compound  space group  system  method  heat of formation [eV per atom]
hexagonal rhodium monoboride  -  -  DFT-PBEsol  -0.43
Zr3Se5  P-1  treated as non-magnetic  r2SCAN+rVV10  -1.59
TcCu2O3  P63/mcm  -  r2SCAN+U  -1.08
NiW2O7  P-1  -  r2SCAN+U+rVV10  -2.02